Crystal & Symmetry & System & Functional & Result \\
\hline
SrZrSi2O7 & P21/c & (100) surface, ending in O over O and Si & DFT (r2SCAN) & occupied surface-state energy relative to the VBM 1.03 eV; isotropic part of the surface stress tensor (positive for tension) 1.3 N/m \\
La3InO6 & Cmc21 & (010)-oriented surface, terminated by 2 O, with O and In beneath & DFT (r2SCAN) & occupied surface-state energy relative to the VBM 0.46 eV; isotropic part of the surface stress tensor (positive for tension) 1.4 N/m \\
α-YSF & P4/nmm & (101) surface, ending in S over F & DFT (r2SCAN) & occupied surface-state energy relative to the VBM 0.33 eV; isotropic part of the surface stress tensor (positive for tension) 2.5 N/m \\
tetragonal LaVO4 & I41/amd & (100) surface, ending in O over LaVO2 & DFT (r2SCAN) & occupied surface-state energy relative to the VBM 0.36 eV; isotropic part of the surface stress tensor (positive for tension) 0.9 N/m \\
CdSO4 & Cmcm & (010)-oriented surface, terminated by 2 O, with S beneath & DFT (r2SCAN) & occupied surface-state energy relative to the VBM 0.41 eV; empty surface state depth below E_C 0.28 eV; isotropic part of the surface stress tensor (positive for tension) 1.6 N/m \\
Zn2VO3(PO4) & Cm & (010)-oriented surface, Zn-terminated, with O beneath & DFT (r2SCAN) & occupied surface-state energy relative to the VBM 0.22 eV; isotropic part of the surface stress tensor (positive for tension) 0.2 N/m \\
hexagonal FeInO3 & - & (10-11)-oriented surface, terminated by a half-occupied layer of O, with a half-occupied layer of FeO, a half-occupied layer of In, a half-occupied layer of FeO, a half-occupied layer of O and In beneath & r2SCAN+U & occupied surface-state energy relative to the VBM 0.54 eV; empty surface state depth below E_C 0.83 eV; isotropic part of the surface stress tensor (positive for tension) 1.0 N/m \\
HgCdSe2 & I-42d & (101)-oriented surface, terminated by a half-occupied layer of Se, with Hg, Se and Cd beneath & r2SCAN+rVV10 & occupied surface-state energy relative to the VBM 0.23 eV; isotropic part of the surface stress tensor (positive for tension) 0.3 N/m \\
NaSbF6 & Fm-3m & (110)-oriented surface, terminated by 2 F, with NaSbF2 beneath & DFT (r2SCAN) & occupied surface-state energy relative to the VBM 0.70 eV; isotropic part of the surface stress tensor (positive for tension) 0.1 N/m \\
Rb2Mn3O4 & C2/c & (20-1)-oriented surface, O-terminated, with MnO beneath & r2SCAN+U & occupied surface-state energy relative to the VBM 0.14 eV; empty surface state depth below E_C 0.24 eV; isotropic part of the surface stress tensor (positive for tension) 0.5 N/m \\
Ba2GdCl7 & P21/c & (001) surface, ending in Cl over Ba, Cl and Cl & r2SCAN+rVV10 & occupied surface-state energy relative to the VBM 0.34 eV; isotropic part of the surface stress tensor (positive for tension) 0.5 N/m \\
monoclinic CsHSO4 & - & (100)-oriented surface, O-terminated, with O and Cs beneath & DFT (r2SCAN) & occupied surface-state energy relative to the VBM 0.20 eV; isotropic part of the surface stress tensor (positive for tension) 0.3 N/m \\
V2P4S13 & P-1 & (001)-oriented surface, S-terminated, with S beneath & r2SCAN+rVV10 & occupied surface-state energy relative to the VBM 0.35 eV; isotropic part of the surface stress tensor (positive for tension) 0.2 N/m \\
6H-perovskite Ba3YRu2O9 & - & (0001)-oriented surface, terminated by a half-occupied layer of Y, with 3 O beneath & DFT (r2SCAN) & occupied surface-state energy relative to the VBM 0.19 eV; isotropic part of the surface stress tensor (positive for tension) 0.3 N/m \\
CaAgF3 & Pnma & (001) surface, ending in 2 F over F & DFT (r2SCAN) & occupied surface-state energy relative to the VBM 0.14 eV; isotropic part of the surface stress tensor (positive for tension) 1.1 N/m \\
Sr2CoSbO6 & C2/m & (111)-oriented surface, terminated by 2 O, with O beneath & r2SCAN+U & occupied surface-state energy relative to the VBM 0.36 eV; isotropic part of the surface stress tensor (positive for tension) 0.1 N/m \\